Task: estimate the HSE06 with spin–orbit coupling result for conduction electrons in Ca₃As₂P (P6̄2m).
Answer: highest power factor over relaxation time (with a coefficient of at least 100 microvolt per K, 300 K) 17 ×10¹⁰ W/(m K² s)